rev-vdW-DF2 predicts that SiH$_{2}$ on Rh(111) (remark: a bond is so stretched that an adsorbate may be little more than its pieces; some starts fell apart, so it may be short-lived) has a shortest bond from adsorbate Si to surface Rh of 2.31 Å, a shortest bond from adsorbate H to surface Rh of 1.63 Å and a Si-H bond length within the adsorbate of 1.90 Å.